Simulation summary

Crystal & Space group & Case & Method & Calculated min. direct gap [eV] & experimental value \\
\hline
Sn4S2TeSe & Pm, No. 6 & - & GW (G0W0 from PBE) & 1.109 & - \\
AlTaO4 & C2/m, No. 12 & +4.5% [010]/[001] shear strain & PBEsol & 4.265 & - \\
Al3PAs2 & P3m1, No. 156 & +1.5% equibiaxial strain in (0001), other strain components zero & HSE06@PBE & 2.749 & - \\
Na2CaOF2 & P4/mmm, No. 123 & (001) biaxial strain, ε = +1% & GW (G0W0 from PBEsol) & 4.633 & - \\
Cs5SeCl3 & P-62m, No. 189 & - & HSE06@PBE & 1.860 & - \\
K2TaNbO6 & Fm-3m, No. 225 & - & r2SCAN & 2.243 & - \\
Pb3ZrTi2O9 & Pmm2, No. 25 & (001) biaxial strain, ε = +0.5% & LDA & 2.264 & - \\
ScPb2TaO6 & Pmm2, No. 25 & - & r2SCAN & 3.269 & - \\
LiAg3H4F8 & R-3m, No. 166 & pressurized to 1.5 GPa & r2SCAN & 2.305 & - \\
SrSnS3 & R3m & - & PBE & 0.681 & - \\
α-CsCl & Pm-3m & +1.5% biaxial strain in the (001) plane & GW (G0W0 from PBE) & 7.332 & unstrained CsCl (Pm-3m): band gap = 8.3 eV \\
GaAl7As4Sb4 & Cm, No. 8 & - & HSE06@PBE & 1.125 & - \\
Li7TaO6 & R3, No. 146 & uniaxial strain ∥ [0001]: +1.5% & LDA & 4.754 & - \\
Na3ScCl6 & P21/c & -2.4% biaxial strain in the (001) plane & BLYP & 4.005 & - \\
SnGeSi2O8 & Immm, No. 71 & - & PBE & 2.363 & - \\
Ca2H2ClBr & P4mm, No. 99 & (001) biaxial strain, ε = -1% & GW (G0W0 from PBE) & 6.268 & - \\